Computed values

Ag₈GaAl₄ (No. 38) / r2SCAN / unscreened plasma energy of free electrons 5.85 eV / least unscreened plasma energy over polarisations 4.62 eV / lowest plasmon 10.25 eV / plasmonic quality −ε1/ε2 at 633 nm 0.61 / sunlight absorbed by an opaque piece 25 % / daylight through a 10 nm film 22 %